Computed values

Task: estimate the DFT (r2SCAN) result for α-rubidium telluride (Pnma).
Answer: volume per atom 47 Å^3/atom

Task: estimate the r²SCAN+rVV10 result for intermetallic CaIrGaZn (R3m).
Answer: mean density of states in a window of roughly ±0.2 eV centred on EF 0.511 states/eV per atom and mean Fermi velocity ⟨vF⟩ 5.004 10⁵ m/s

Q: What does hybrid DFT (HSE06) give for Ag1 Cu1 Ge1 Te4 Zn1 (I-4) (ε_biax = +1.5% in the (001) plane) (remark: doubtful)?
A: The theoretical min. direct gap is 0.390 eV.

Task: estimate the DFT (PBEsol) result for C1 Ca1 N1 Pt1 (P4/nmm) (cell parameters taken from CaNiCN).
Answer: mean density of states in a window of roughly ±0.2 eV centred on EF 0.172 states/eV per atom

Q: What does hybrid DFT (HSE06) give for Cs1 Na2 O8 P2 Sc1 (P-3m1)?
A: The mass per unit volume is 3.555 g/cm3, the mean distance to the closest neighbouring atom is 1.798 Å, the lattice parameter a is 5.443 Å, the unit cell dimension c is 7.534 Å and the average Na-site bond length (7 nearest neighbors) is 2.745 Å.

Q: What does DFT (LDA) give for NbSn3S8 (P-3m1) (at 1 GPa)?
A: The theoretical bandgap energy is 0.0 eV.

Task: estimate the DFT (r2SCAN) result for intermetallic Mg2CuAu4 (I4/mmm).
Answer: E_form -0.3 eV atom⁻¹

Task: estimate the MACE-MPA-0 (machine-learned potential) result for intermetallic Ag2AuIn (P4/mmm) (cell parameters taken from Pd2AuIn) (remark: without LO-TO splitting).
Answer: maximum zone-center phonon frequency (no LO-TO splitting) 185 1/cm

Task: estimate the GFN1-xTB (tight binding) result for titanium oxide (Ti6O) (P-31m) (ε_[11-20] = -1%, uniaxial).
Answer: wavenumber of the lowest-lying optical phonon at the Brillouin zone centre (negative if imaginary) 157.0 1/cm

Task: estimate the DFT (PBEsol) result for AlCoCuNi (Pmmm).
Answer: mass per unit volume 7.773 g/cm3, mean distance to the closest neighbouring atom 2.448 Å, lattice parameter a 3.149 Å, unit-cell parameter b 3.748 Å, unit cell dimension c 3.768 Å and average Cu-site bond length (12 nearest neighbors) 2.520 Å

Task: estimate the DFT (PBEsol) result for Ba1 Cd1 O1 Se1 (P63mc) (+1.5% (0001) biaxial strain, out-of-plane dimension fixed).
Answer: static dielectric constant κ 13

Task: estimate the hybrid DFT (HSE06) result for scandium indium gallium nitride (Sc2InGaN4) (Pm).
Answer: E_form -1.0 eV atom⁻¹

Task: estimate the DFT (PBEsol) result for rubidium sodium cadmium sulfide (RbNaCdS2) (I-4m2).
Answer: theoretical bandgap energy 1.5 eV

Task: estimate the DFT (r2SCAN) result for Nb2IrAl3 (P63/mmc).
Answer: mass per unit volume 8.221 g/cm3, mean distance to the closest neighbouring atom 2.615 Å, lattice parameter a 5.178 Å, unit cell dimension c 7.986 Å and average Ir-site bond length (6 nearest neighbors) 2.508 Å

Task: estimate the hybrid DFT (HSE06) result for intermetallic SrCaAu2Zn (Imm2).
Answer: theoretical bandgap energy 0.0 eV

Task: estimate the AM05 result for indium gallium arsenide (In3GaAs4) (P-4m2) (remark: without LO-TO splitting).
Answer: maximum zone-center phonon frequency (no LO-TO splitting) 239 1/cm